DFT results

Sc2YInO6 (No. 146) by PBE0 (remark: doubtful: it includes the strain energy of another functional's geometry) → mixing enthalpy with respect to R32 ScInO3 and R32 ScYO3 -2.928 meV/atom